Within PBEsol+D3(BJ), the (010) surface of KTlO (C2/m) (7.2 Å film) (remark: doubtful: it includes the strain energy of another functional's geometry) is found to have a surface energy of 0.56 J/m2. Within DFT-LDA, FrCs$_3$H$_4$O$_4$ (#1) (remark: doubtful: it includes the strain energy of another functional's geometry) is found to have an energy of mixing from FrHO and CsHO in the Cmc21 structure of 1.121 meV/atom. Within DFT (r2SCAN), a (010)-oriented surface of scotlandite (lead sulphite) (10.6 Å film) is found to have an ionization energy of 6.35 eV. The (001) surface of Au8Cu (I4/mmm) (7.9 Å film) was studied in BEEF-vdW, where its work function equals 5.14 eV. Within BLYP, the (010) surface of PtPdIn (C2/m) (4.1 Å film) (remark: doubtful) is found to have a density of states within about 0.2 eV of the Fermi level of 0.674 states/eV per atom. Within PET-MAD-S 1.6 (machine-learned potential), In substituting for Al in CuGa4Al (I4/mcm) (1 in 4) is found to have a substitution energy of 0.48 eV. Within r2SCAN+SOC, neutral interstitial H (H$_{\mathrm{i}}$) in Nb$_2$Pt$_9$Au (#123) (24-atom cell, from the pure elements) (remark: doubtful: it includes the strain energy of another functional's geometry) is found to have a defect formation energy of 0.65 eV. Al-site Si (SiAl) in aluminate sodalite Cd$_4$Al$_6$O$_{12}$Te (1 in 12) was studied in hybrid DFT (HSE06) (remark: doubtful: the moment doesn't fit the electron count, so bands are partly filled on this k-mesh), where its calculated widest gap near the Fermi level equals 3.409 eV, its calculated gap between filled and empty levels equals 0.000 eV, its net spin moment of the cell equals 0.750 μB and its largest spin moment on one atom equals 0.024 μB. Within hybrid DFT (HSE06), TiCrN(100) (#129) (4.4 Å film) (remark: doubtful: the run may have ended in a false, metastable or unconverged electronic or spin state) is found to have a net moment of 0.32 μB/atom. Sc$_3$AsTe$_2$(010) (#15) (6.0 Å film) was studied in hybrid DFT (HSE06), where its work function equals 3.41 eV. Within PET-OMat-S (machine-learned potential), Si-site Ga (GaSi) in TiSiC$_2$ (#156) (1 in 9) is found to have a substitution energy of 1.60 eV. Within HISS, Nb$_4$CoIr$_3$Pb$_4$ (#215) is found to have a bulk modulus of 185 GPa. Within r2SCAN+rVV10, Ti$_2$NiP (#11) (remark: doubtful: it includes the strain energy of another functional's geometry) is found to have an energy of formation of -0.96 eV/atom. Within DFT (r2SCAN), a neutral Mo vacancy (VMo) in W$_3$Mo$_2$GeSi$_9$ (#42) (45-atom cell) is found to have a density of states within about 0.4 eV of the Fermi level of 0.128 states/eV per atom. Within BEEF-vdW, TaRhCu$_4$ (#216) is found to have a calculated band gap of 0.00 eV. K2PbSnGeSe4 (Cm) was studied in DFT-LDA (remark: doubtful: it includes the strain energy of another functional's geometry), where its energy of formation equals -0.66 eV/atom. Within PET-OMat-S (machine-learned potential), MnNiV$_2$O$_7$ (#5) (remark: not the ground state) is found to have a shear modulus (Hill average) of 38.09 GPa, a Young's modulus (Hill average) of 102.5 GPa, a highest zone-centre vibration of the computed cell of 850.1 cm⁻¹, an energy of mixing from Ni2V2O7 and Mn2V2O7 in the C2/m structure of -0.730 meV/atom, a Poisson's ratio (Hill average) of 0.345 and a longitudinal speed of sound in a polycrystal of 6.442 km/s. Within HSE06+D3, a 2D form of ZrSn$_2$Se$_6$ (#148) (1 layer) is found to have a cleavage energy of 0.21 J/m2. Within TM, a (100) film of Ca4GeS5 (about 9 Å thick (on the ordered crystal's own axes)) is found to have an ionization energy of 4.23 eV. Within mBEEF, MgPd$_2$As(100) (#63) (8.3 Å film) is found to have a work function of 4.48 eV. Ga$_3$AlP$_2$Sb$_2$(11$\bar{2}$0) (#160) (4.1 Å film) was studied in hybrid DFT (HSE06), where its calculated band gap equals 2.27 eV. Au$_{10}$Zn$_2$Bi (#2) was studied in DFT (PBEsol), where its density of states within about 0.4 eV of the Fermi level equals 0.349 states/eV per atom. Within DFT (r2SCAN), Sn-site Ge (GeSn) in cubic Mn$_2$RuSn (#216) (1 in 8) (remark: doubtful: the run may have ended in a false, metastable or unconverged electronic or spin state) is found to have a density of states within about 0.4 eV of the Fermi level of 0.435 states/eV per atom, a spin polarisation near the Fermi level of 15.46 %, a net spin moment of the cell of 63.98 μB and a largest spin moment on one atom of 4.000 μB. The (100) surface of Cd4ZnS4Te (I-4m2) (8.3 Å film) was studied in DFT (PBEsol), where its surface energy equals 0.36 J/m2.